Calculations on La$_6$AlSb$_2$ (space group P$\bar{6}$2m) with r2SCAN meta-GGA yield an atomic volume of 32.6 Å^3/atom. With HSEsol, we obtain for the neutral point defect Vac$_\text{N}$ (site 1 of 3) in Nb$_5$WC$_3$N$_3$ (space group P3m1) (48-atom cell) an electronic DOS in a window of about ±0.4 eV centered on the Fermi energy of 0.279 states/eV per atom. Calculations on TaMn4Ga (space group F-43m) with r2SCAN meta-GGA yield a cell parameter a of 6.712 Å. With HSE06 hybrid DFT, we obtain for a Hg$_3$SSe$_2$(100) slab (space group Cmc2$_1$) (19.2 Å film) (remark: doubtful: it includes the strain energy of another functional's geometry) a specific surface energy of 0.10 J/m2. With SOGGA, we obtain for the point defect La$_\text{Ca}$ in CaV$_2$O$_5$ (space group Pmmn) (1 in 4) (remark: doubtful) a total spin magnetic moment of the cell of 0.004 μB and a maximum local spin moment of 1.093 μB. Calculations on the (001) surface of LiVSi2O6 (space group C2/c) (9.9 Å film) with PBEsol+DMFT yield a largest long-lived d-shell local moment in the paramagnetic state of 1.978 μB and a maximum instantaneous local moment of a d shell of 2.166 μB. With r²SCAN+rVV10, we obtain for a neutral Sb-on-In antisite (site 6 of 6) in In6GaSb7 (space group P1) (28-atom cell) a calculated HOMO-LUMO gap of 0.000 eV. With SevenNet-0+D3(BJ) (machine-learned potential), we obtain for the neutral point defect Vac$_\text{Hf}$ in HfSiC$_2$ (space group P$\bar{4}$m2) (32-atom cell, from the pure elements) a defect formation enthalpy ΔH$_f$ of 7.36 eV. With HSEsol, we obtain for a film, in (010) orientation, of CdNiF$_4$ (about 10 Å thick ({110} on the underlying tetragonal axes), with Br for the outermost F) a magnetization M of 0.33 μB per atom. With rev-vdW-DF2, we obtain for InSeF (space group C2/m) a hole effective mass m$_h$* harmonically averaged over directions of 0.725 m_e. With DFT-LDA, we obtain for a two-dimensional (2D) nanosheet of HfZr$_2$STe$_5$ (space group Cm) (2 layers) a work function Φ of 5.19 eV. With r2SCAN meta-GGA, we obtain for Ni substituting for Ru (site 3 of 7) in Ru7Ir5 (space group P3m1) (4.76% Ni) an electronic DOS in a window of about ±0.4 eV centered on the Fermi energy of 0.871 states/eV per atom. Calculations on KNOF2 (space group Pnma) with r2SCAN meta-GGA yield a calculated direct band gap of 3.725 eV. With GGA-PBEsol, we obtain for SrZnOTe (space group P6$_3$mc) (remark: without LO-TO splitting) a highest optical phonon frequency at Γ of 570 cm⁻¹. Calculations on the point defect Ga$_\text{Zn}$ in CaZnO$_2$ (space group P3$_1$21) (1 in 9) with HSE06 hybrid DFT (remark: doubtful: it includes the strain energy of another functional's geometry) yield a substitutional energy of 0.59 eV. Calculations on the neutral point defect Vac$_\text{F}$ (site 3 of 3) in Mg$_2$AgF$_5$ (space group Cmcm) (48-atom cell) with HSEsol yield a calculated largest spacing between adjacent energy levels near the Fermi level of 2.184 eV, a calculated HOMO-LUMO gap of 0.889 eV, a total spin magnetic moment of the cell of 1 μB and a maximum local spin moment of 0.097 μB. Calculations on Pb substituting for Si (next to 4 Mn and 1 Si) in MnFeSi4 (space group P4/mmm) (1 in 36) with r²SCAN+rVV10 yield an electronic DOS in a window of about ±0.4 eV centered on the Fermi energy of 0.307 states/eV per atom, a spin polarization near the Fermi level of -4.64 % and a maximum local spin moment of 1.272 μB. With HSE06+D3, we obtain for a sheet of SbSeCl (space group R-3m) (1 layer) (remark: doubtful) an EA of 5.13 eV. Calculations on the neutral point defect N$_\text{i}$ in Nb$_2$Ge (space group I4/mcm) (24-atom cell, Nb-rich) with r2SCAN meta-GGA yield a defect formation enthalpy ΔH$_f$ of -0.84 eV. Calculations on an Ag$_4$Al$_3$(010) slab (space group Cm) (7.4 Å film) with mBEEF yield an electronic DOS in a window of about ±0.2 eV centered on the Fermi energy of 0.305 states/eV per atom. With MACE-MPA-0 (machine-learned potential), we obtain for W4Mo3 (space group C2/m) a heat of formation of 0.00 eV/atom. With r2SCAN meta-GGA, we obtain for the point defect Cd$_\text{Ag}$ in SrMg$_4$AgZn$_2$ (space group R$\bar{3}$m) (1 in 4) an electronic DOS in a window of about ±0.4 eV centered on the Fermi energy of 0.387 states/eV per atom. With optB86b-vdW, we obtain for MgHfPd$_2$ (space group P6$_3$/mmc) an electronic DOS in a window of about ±0.4 eV centered on the Fermi energy of 0.594 states/eV per atom. With r2SCAN meta-GGA, we obtain for the neutral point defect Vac$_\text{K}$ (14-fold site) in K$_5$AgO$_2$Cl$_2$ (space group Cmmm) (30-atom cell) a total spin magnetic moment of the cell of 1 μB and a maximum local spin moment of 0.182 μB.